Calculated properties

According to r2SCAN+rVV10, the (100) surface of CaMnF6 (C2/m) (3.9 Å film) has an ionization potential of 8.5 eV.
According to r2SCAN+rVV10, a sheet of Sn2NiF6 (P-3) (2 layers) has an ionization potential of 6.9 eV.
According to r²SCAN, the (100) surface of Ca2B2SiO7 (P-421m) (7.1 Å film) has an ionization potential of 6.1 eV.
According to HSEsol, tetragonal dibarium germanate (0 0 1) (I4/mmm, No. 139) (19.4 Å thick film) has an ionization potential of 3.9 eV.